GeSi4 [Cm], Al substituting for Si (site 6 of 8), 1 in 24 by PET-OMAD-S (machine-learned potential) → ΔE_sub 0.5 eV